DFT results

formula, symmetry, theory, result
Hf3Ru2Pd intermetallic, P4/mmm, r2SCAN meta-GGA, calculated energy gap including spin-orbit interaction 0.00 eV
LaNd2O4PrSe3, Amm2, r2SCAN meta-GGA, hole eff. mass (a direction) 0.24 mₑ; mh* (∥ b) 0.95 mₑ; hole mass parallel to the c-axis 6.1 mₑ
CaAu2Sn3 intermetallic, C2/m, r2SCAN meta-GGA, DOS at the Fermi level (SOC included) 0.38 per eV per atom
strontium europium nitride (SrEuN4), C2, r2SCAN meta-GGA, minimum N–N interatomic distance 1.25 Å; Eu–N nearest-neighbor distance 2.36 Å; Sr–N nearest-neighbor distance 2.46 Å